| Formula | Symmetry | Functional | Total spin magnetic moment with spin-orbit coupling [μB per formula unit] |
|---|---|---|---|
| Li2Cr2PaO7 | Cm | r²SCAN+U | 5.00 |